| compound | symmetry | case | method | remark | substitution energy [eV] |
|---|---|---|---|---|---|
| HfPtSi | Pnma | Si-site Ge, 1 in 8 | PBEsol | - | 0.59 |
| MgAgZn | P-6m2 | Zn-site Li, 1 in 12 | r2SCAN+D4 | doubtful: it includes the strain energy of another functional's geometry | -0.10 |
| CdHg4Te5 | Cm | Ga substituting for Hg (site 2 of 2), 1 in 12 | optB86b-vdW | doubtful: it includes the strain energy of another functional's geometry | -0.04 |
| zeta-niobium pentoxide | - | Nb-site Lu, 1 in 8 | r²SCAN | - | 3.16 |
| Ta<sub>4</sub>W<sub>3</sub> | R-3m | Ta-site Hf (next to 4 Ta and 4 W), 1 in 16 | r2SCAN+SOC | - | 0.64 |
| RhSn<sub>2</sub> | I4/mcm | Sn-site Sc, 1 in 16 | LDA | doubtful: it includes the strain energy of another functional's geometry | -1.20 |
| TaPd<sub>2</sub> | Immm | Pd-site Au, 1 in 18 | HSE06 | doubtful: the cells may differ in a second way, such as a distortion that only some of them made, so their differences needn't come from the stated change | 0.56 |
| Y<sub>5</sub>Ir<sub>3</sub> | P6<sub>3</sub>/mcm | Ir-site Ni, 1 in 12 | MACE-MPA-0 (machine-learned potential) | - | 1.18 |
| GaAlNP | Pmc2<sub>1</sub> | N-site S, 1 in 8 | PBEsol | - | 0.41 |
| LiBiF4 | I41/a | O substituting for F, 1 in 16 | HSE06 | - | 4.01 |
| In4Al2P3As3 | Pmm2 | Sn substituting for P (site 2 of 3), 1 in 6 | MACE-MPA-0+D3(BJ) (machine-learned potential) | - | 1.40 |
| YPdZn | P31m | Y-site Sc, 1 in 9 | PET-OMat-S (machine-learned potential) | - | 0.28 |
| ZrTiTa<sub>2</sub>N<sub>4</sub> | Pmm2 | Ti-site Pb, 1 in 4 | optB88-vdW | doubtful: it includes the strain energy of another functional's geometry | 7.51 |
| SrScPt2In | I-4m2 | Zr substituting for Sc, 1 in 5 | HSE06 | - | 0.59 |
| CoSb2-type iridium pernitride | - | N-site C (site 2 of 2), 1 in 24 | PBEsol | - | 1.03 |
| arsenic telluride | P-1 | As-site S, 1 in 18 | HSE06+D3(BJ) | - | 1.07 |